With LDA on r²SCAN+rVV10 geometries, we obtain for a shorted capacitor of tetragonal (P4mm) PbTiO3 (001) between NbO2-ended SrNbO3(001) electrodes (17 cation planes thick, ending in PbO, cubic perovskite SrNbO3 strained to fit the film, started as one domain, polarity named as it started) (remark: not checked against measurements; the film split into two opposed domains, so its polarization and field are only means; the relaxation didn't fully converge; sensitive to the k-mesh; sensitive to spin; carriers spilled into the film in r2SCAN+rVV10, so barriers and fields reflect a pinned band edge, not the interface; rough, as the potential in the film isn't linear) a normal component of the electric field within the film (negative if directed against the polarisation) of -0.4 MV/cm.
With PBEsol on r²SCAN+rVV10 geometries, we obtain for (111)-oriented polar orthorhombic HfO₂ (space group Pca2_1) between short-circuited (0001)-oriented ruthenium electrodes (6 cation planes thick, hcp Ru strained to fit the film, abrupt single-domain model, polarization counted from cubic fluorite, with 1 O removed for each outermost cation at its top interface, polarized away from the top interface) (remark: not checked against measurements) a normal component of the electric field within the film (negative if directed against the polarisation) of 2.6 MV/cm.
With r²SCAN+rVV10, we obtain for a (001) slab of Hf₀.₅Zr₀.₅O₂ in the polar orthorhombic Pca2_1 phase between the VO₂ faces of shorted SrVO₃(001) electrodes (8 cation planes thick, ordered alloy, cubic perovskite SrVO3 strained to fit the film, abrupt single-domain model, polarization counted from cubic fluorite) (remark: not checked against measurements; the electrode is strained by up to 6.8%; an electrode reconstructed; sensitive to spin) a normal component of the electric field within the film (negative if directed against the polarisation) of 1.9 MV/cm.
Calculations on a shorted capacitor of polar (Pca21) Hf0.5Zr0.5O2 (001) between W(110) electrodes (8 cation planes thick, ordered alloy, bcc W strained to fit the film, abrupt single-domain model, polarization counted from cubic fluorite, with 1/2 O added and 1/2 H added for each outermost cation at its top interface, polarized away from the top interface) with LDA on r²SCAN+rVV10 geometries (remark: not checked against measurements) yield a normal component of the electric field within the film (negative if directed against the polarisation) of 2.1 MV/cm.
With r²SCAN+rVV10, we obtain for a polar orthorhombic ZrO₂(001) thin film (space group Pca2_1) with cobalt-terminated CoSi₂(001) top and bottom electrodes shorted together (monodomain ferroelectric 8 cation layers thick, CoSi₂ (CaF2 structure) constrained to its in-plane lattice, abrupt interfaces, polarization with respect to Fm-3m fluorite) (remark: not checked against measurements) a normal component of the electric field within the film (negative if directed against the polarisation) of 8.7 MV/cm.
With PBEsol on r²SCAN+rVV10 geometries, we obtain for a short-circuited Ru(0001)/wurtzite Al₀.₆₇Sc₀.₃₃N(0001)/Ru(0001) capacitor (8 cation planes thick, ordered alloy with zigzag chains of the rarer cation, hcp Ru strained to fit the film, abrupt single-domain model, with 1/3 N added for each outermost cation at its top interface, polarized away from the top interface) (remark: not checked against measurements) a normal component of the electric field within the film (negative if directed against the polarisation) of -1.4 MV/cm.
With LDA on r²SCAN+rVV10 geometries, we obtain for a short-circuited TiN(111)/ZrO₂(001)/TiN(111) capacitor with a polar Pca2_1 film and Ti-terminated electrodes (8 cation planes thick, rock-salt TiN strained to fit the film, abrupt single-domain model, polarization counted from cubic fluorite, with 1/2 O added for each outermost cation at its top interface, polarized away from the top interface) (remark: not checked against measurements; a band edge is near the Fermi level in r2SCAN+rVV10, so carriers may spill into the film) a normal component of the electric field within the film (negative if directed against the polarisation) of -1.3 MV/cm.
Calculations on the Mo(110)/w-Al₀.₆₇Sc₀.₃₃N(0001)/Mo(110) capacitor in short circuit (8 cation planes thick, ordered alloy with zigzag chains of the rarer cation, bcc Mo strained to fit the film, single domain, with Y in place of all the outermost cations at its top interface, polarized away from the top interface) with TASK on r²SCAN+rVV10 geometries (remark: not checked against measurements; carriers spilled into the film in r2SCAN+rVV10, so barriers and fields reflect a pinned band edge, not the interface) yield a normal component of the electric field within the film (negative if directed against the polarisation) of 13.1 MV/cm.
Calculations on a Pca2_1 Hf₀.₅Zr₀.₅O₂(111) ferroelectric capacitor with Pt(111) electrodes under short-circuit boundary conditions (6 cation planes thick, ordered alloy, fcc Pt strained to fit the film, abrupt single-domain model, polarization counted from cubic fluorite, with 1/2 O removed for each outermost cation at its top interface, polarized away from the top interface) with r²SCAN+rVV10 (remark: not checked against measurements) yield a normal component of the electric field within the film (negative if directed against the polarisation) of 1.5 MV/cm.
Calculations on a shorted capacitor of polar (Pca21) Hf0.5Zr0.5O2 (001) between Ti-ended TiN(111) electrodes (8 cation planes thick, ordered alloy, rock-salt TiN strained to fit the film, abrupt single-domain model, polarization counted from cubic fluorite, with W in place of all the outermost cations and 1 O added for each outermost cation at its top interface, polarized away from the top interface) with TASK on r²SCAN+rVV10 geometries (remark: not checked against measurements; the film became distorted at an interface) yield a normal component of the electric field within the film (negative if directed against the polarisation) of -11.7 MV/cm.
Calculations on (001)-oriented polar orthorhombic ZrO₂ (space group Pca2_1) between short-circuited (110)-oriented molybdenum electrodes (8 cation planes thick, bcc Mo strained to fit the film, abrupt single-domain model, polarization counted from cubic fluorite, with 1/2 H added for each outermost cation at its top interface, polarized away from the top interface) with TASK on r²SCAN+rVV10 geometries (remark: not checked against measurements) yield a normal component of the electric field within the film (negative if directed against the polarisation) of -0.9 MV/cm.
With LDA on r²SCAN+rVV10 geometries, we obtain for the NiSi₂/Ga₀.₆₇Sc₀.₃₃N/NiSi₂ stack in short circuit ((0001)-oriented wurtzite film, Si-terminated (111) electrodes) (film 8 cation layers thick, zigzag-chain ordering of the rarer cation, CaF2-type NiSi₂ coherently strained to the film, abrupt monodomain model) (remark: not checked against measurements) a normal component of the electric field within the film (negative if directed against the polarisation) of -0.4 MV/cm.
With LDA on r²SCAN+rVV10 geometries, we obtain for a short-circuited Pt(001)/BaTiO₃(001)/Pt(001) capacitor with a tetragonal P4mm film (17 cation planes thick, ending in BaO, fcc Pt strained to fit the film, abrupt single-domain model, with La in place of all the outermost cations at its top interface, polarized away from the top interface, reached by spontaneous reversal from the opposite polarity) (remark: not checked against measurements) a normal component of the electric field within the film (negative if directed against the polarisation) of 0.3 MV/cm.
Calculations on the TiN/Al₀.₆₇Sc₀.₃₃N/TiN stack in short circuit ((0001)-oriented wurtzite film, Ti-terminated (111) electrodes) (8 cation planes thick, ordered alloy with zigzag chains of the rarer cation, rock-salt TiN strained to fit the film, single domain, with Al in place of the metal of the electrode's first plane at its top interface, polarized toward the top interface) with r²SCAN+rVV10 (remark: not checked against measurements; the electrode is strained by up to 5.6%) yield a normal component of the electric field within the film (negative if directed against the polarisation) of 5.6 MV/cm.
Calculations on (111)-oriented polar orthorhombic ZrO₂ (space group Pca2_1) between short-circuited (0001)-oriented ruthenium electrodes (6 cation planes thick, hcp Ru strained to fit the film, abrupt single-domain model, polarization counted from cubic fluorite, with 1/2 O removed and 1/2 N added for each outermost cation at its top interface, polarized toward the top interface) with PBEsol on r²SCAN+rVV10 geometries (remark: not checked against measurements) yield a normal component of the electric field within the film (negative if directed against the polarisation) of -0.7 MV/cm.
With LDA on r²SCAN+rVV10 geometries, we obtain for (001)-oriented polar orthorhombic Hf₀.₅Zr₀.₅O₂ (space group Pca2_1) between short-circuited (110)-oriented molybdenum electrodes (8 cation monolayers of ordered alloy, misfit taken up by straining the bcc Mo, abrupt interfaces, no domain walls, 1/2 ML of H added at the top interface (ML = one per outermost cation), upward polarization referred to cubic fluorite) (remark: not checked against measurements) a normal component of the electric field within the film (negative if directed against the polarisation) of 1.6 MV/cm.
With PBEsol on r²SCAN+rVV10 geometries, we obtain for a shorted capacitor of wurtzite AlN (0001) between TiC(110) electrodes (8 cation planes thick, rock-salt TiC strained to fit the film, single domain) (remark: not checked against measurements; an electrode reconstructed; an interface reacted) a normal component of the electric field within the film (negative if directed against the polarisation) of -2.3 MV/cm.
Calculations on a short-circuited ZrN(111)/HfO₂(001)/ZrN(111) capacitor with a polar Pca2_1 film and N-terminated electrodes (NaCl-type ZrN strained onto a film of 8 cation planes, sharp-interface monodomain model, polarization relative to the cubic CaF₂-type structure) with RPBE on r²SCAN+rVV10 geometries (remark: not checked against measurements; the electrode is strained by up to 6.9%; an electrode reconstructed) yield a normal component of the electric field within the film (negative if directed against the polarisation) of 8.4 MV/cm.
With LDA on r²SCAN+rVV10 geometries, we obtain for a short-circuited TiN(111)/HfO₂(001)/TiN(111) capacitor with a polar Pca2_1 film and Ti-terminated electrodes (8 cation planes thick, rock-salt TiN strained to fit the film, abrupt single-domain model, polarization counted from cubic fluorite, with 1/2 F added for each outermost cation at its top interface, polarized toward the top interface) (remark: not checked against measurements) a normal component of the electric field within the film (negative if directed against the polarisation) of -1.2 MV/cm.
With LDA on r²SCAN+rVV10 geometries, we obtain for a wurtzite Al₀.₆₇Sc₀.₃₃N (0001) film on a Pt(111) bottom contact and under a Pd(111) top contact, electrodes shorted (8 cation planes thick, ordered alloy with zigzag chains of the rarer cation, fcc Pt and fcc Pd strained to fit the film, abrupt single-domain model, polarized away from the top interface) (remark: not checked against measurements) a normal component of the electric field within the film (negative if directed against the polarisation) of 0.4 MV/cm.
With LDA on r²SCAN+rVV10 geometries, we obtain for a polar orthorhombic Hf₀.₅Zr₀.₅O₂(001) thin film (space group Pca2_1) with silicon-terminated CoSi₂(001) top and bottom electrodes shorted together (8 cation planes thick, ordered alloy, fluorite-type CoSi2 strained to fit the film, abrupt single-domain model, polarization counted from cubic fluorite, with 1/2 H added for each outermost cation at its top interface, polarized away from the top interface) (remark: not checked against measurements; the electrode is strained by up to 5.1%) a normal component of the electric field within the film (negative if directed against the polarisation) of 1.0 MV/cm.
Calculations on (001)-oriented polar orthorhombic HfO₂ (space group Pca2_1) between short-circuited (111)-oriented silver electrodes (film: 8 cation layers, single domain, electrodes: FCC Ag strained to film, interfaces: abrupt, polarization reference: cubic fluorite) with TASK on r²SCAN+rVV10 geometries (remark: not checked against measurements) yield a normal component of the electric field within the film (negative if directed against the polarisation) of -0.3 MV/cm.